Computed values

With LDA, we obtain for Al₂AsP (space group P-4m2) (under uniaxial strain of +1.5% in the [001] direction) (remark: without LO-TO splitting) a top optical phonon of 416 cm⁻¹.

With PBE+D3(BJ), we obtain for MgB2F8 (space group P-3m1) an elastic constant C33 of 19.37 GPa, an elastic constant C44 of 18.48 GPa and a Poisson's ratio (Hill average) of 0.198.

Calculations on Cr₂GaAs (space group P2₁) (strained +6.75% in shear between [100] and [010]) with r²SCAN yield a net moment of 0.87 μB per atom.

With PBEsol, we obtain for InGaAl₂Sb₄ (space group Pmm2) (under an applied pressure of 3 GPa) (remark: without LO-TO splitting) a top optical phonon of 333 cm⁻¹.

With PBEsol, we obtain for In₂GaAlO₆ (space group R3) a mean electron mass of 0.23 electron masses.

Calculations on PbBi₂TiO₆ (space group R3) (-1% (0001) biaxial strain) with r²SCAN yield a volume of 14.9 Å³ per atom.

Calculations on Mg₂HgO₃ (space group P-3m1) with PBEsol yield a density of 7.515 g/cm³, a mean distance to the nearest neighbour of 2.166 Å, a lattice constant a of 3.096 Å, a lattice constant c of 7.914 Å and a mean distance from the Hg site to its 6 nearest neighbours of 2.429 Å.

With PBEsol, we obtain for Sr₂InPO₆ (space group Fm-3m) a theoretical band gap of 1.44 eV.

With PBEsol, we obtain for RhCoCuNi (space group Pmm2) (Pmm2 order with 50% unlike pairs) a theoretical band gap of 0.00 eV.

Calculations on a 2D sheet of RhO₂ (in-plane ε_xx = ε_yy = -1%) with PBEsol yield a work function of 6.88 eV.

With WC, we obtain for FeNi₃Si₂ (space group P-3m1) (under an applied pressure of 12 GPa) a net moment of 0.12 μB per atom.

With PBE+D3(BJ), we obtain for ZnBi₂TiO₆ (space group P4mm) a lattice constant a of 5.265 Å, a lattice constant c of 4.893 Å, a density of 7.679 g/cm³ and a mean distance to the nearest neighbour of 1.974 Å.

Calculations on Zr3HfO8 (space group P-4m2) (+0.75% biaxial strain in the (001) plane) with PBEsol yield a volume of 11.2 Å³ per atom.

With PBEsol, we obtain for In₃Ga₃N₄As₂ (space group Cm) a lattice constant a of 13.45 Å, a lattice constant b of 3.538 Å, a lattice constant c of 8.765 Å, a density of 6.279 g/cm³, a mean distance to the nearest neighbour of 2.099 Å and a β of the conventional cell of 105.6 °.

With PET-OMAD-S (machine-learned potential), we obtain for InGaAsSb (space group Pm) a volume of 28.4 Å³ per atom.

With PBE, we obtain for HfGeZr₂S₈ (space group P-42m) a theoretical band gap of 0.76 eV.